Simulation summary

## delafossite CuInO2 [R-3m], +1% uniaxial strain along [0001], other dimensions held
DFT (PBEsol) results
strain energy E$_{s}$: 0.958 meV atom⁻¹
σ$_{uniaxial}$ (tensile > 0): 3.366 GPa

## LiBeP [P4/nmm], uniaxial [001] strain of +0.75%
PET-OMAD-S (machine-learned potential) results
strain energy E$_{s}$: 0.232 meV atom⁻¹
σ$_{uniaxial}$ (tensile > 0): 0.796 GPa